orthorhombic Ca<sub>2</sub>Pd<sub>2</sub>Cu (Immm, #71), neutral palladium antisite on the copper site (PdCu), 30-atom host supercell, chemical potentials taken from the elemental phases by PBEsol => formation energy E<sub>f</sub> -0.5 eV
Nb3W2Mo4 (P-3m1), V substituting for Mo (next to 4 Nb and 4 W), 1 in 16 by PBEsol => ΔE<sub>sub</sub> 0.1 eV
tetragonal ErMn<sub>2</sub>Ge<sub>2</sub> (I4/mmm, #139), (100) surface, 5.8 Å thin film by PBEsol => average nearest-neighbor distance 2.490 angstrom, slab thickness d between the centres of the outermost atoms 4.065 angstrom, shortest interatomic distance 2.339 angstrom
cubic Ba<sub>2</sub>ScIrO<sub>6</sub> (Fm-3m, #225), neutral scandium self-interstitial (Sc<sub>i</sub>), 30-atom host supercell, chemical potentials taken from the elemental phases by r2SCAN => formation energy E<sub>f</sub> -1.9 eV